Simulation summary

Calculations on gaseous Cr(CO)5(NH3)⁺ (doublet, cation of: amminepentacarbonylchromium) with ωB97X-D3(BJ) yield a widest C–Cr–N angle of 179 degrees.